| compound | case | functional | remark | result |
|---|---|---|---|---|
| non-crystalline SiBCN with 8 atom % H (represented by Si28B24N54C8H10) | reaction B-C + HF → B-F + H-C of one molecule with one B-C bond, at one 1.78 Å bond picked as typical, with the attacked B bonded to 3 N and 1 C, and the leaving C to 3 B and 1 Si at angles of 81°, 94° and 122° to the bond, before the molecule comes | r2SCAN+rVV10 | the glass is a bond-switching model | net atomic charge on the attacked B (Bader) 2.08 e; net atomic charge of the leaving C from Bader analysis -2.56 e |
| B-doped silica glass with B/Si = 4/15 (simulated as Si30B8O72) | reaction B-O + HF → B-F + H-O of one molecule with one B-O bond, at one 1.37 Å bond picked for a low transition state, with the attacked B bonded to 3 O, and the leaving O to 1 B and 1 Si at an angle of 124° to the bond, before the molecule comes | r2SCAN+rVV10 | the glass is a bond-switching model | net atomic charge on the attacked B (Bader) 2.43 e; net atomic charge of the leaving O from Bader analysis -1.62 e |
| borophosphosilicate glass with three B and two P to 14 Si (modelled as Si28B6P4O75) | reaction B-O + H2O → B-OH + H-O of one molecule with one B-O bond, at one 1.36 Å bond picked for a low transition state, with the attacked B bonded to 3 O, and the leaving O to 1 B and 1 Si at an angle of 160° to the bond, at the transition state | r2SCAN+rVV10 | the glass is a bond-switching model | net atomic charge on the attacked B (Bader) 2.44 e; net atomic charge of the leaving O from Bader analysis -1.53 e; net Bader charge on the reacting molecule's O -1.44 e; partial charge (Bader) on the transferred H 0.65 e |